Simulation summary

revPBE+D3 gives RbKBrI [P4/mmm] an elastic modulus C13 of 3.16 GPa, an elastic modulus C33 of 27.99 GPa, an elastic modulus C44 of 3.43 GPa, a polycrystalline Poisson's ratio ν (Hill average) of 0.276, a longitudinal sound speed in the polycrystalline material of 2.527 km/s and a v_t (polycrystal) of 1.406 km/s.

PBE predicts that IrCu [P4/mmm] has an elastic modulus C13 of 197.2 GPa, an elastic modulus C33 of 234.5 GPa, an elastic modulus C44 of 100.9 GPa, a free-carrier plasma energy averaged over all directions of 7.276 eV, a free-carrier plasma energy in the ab plane of 7.888 eV and a Drude plasma energy ħω_p along the c axis of 5.862 eV.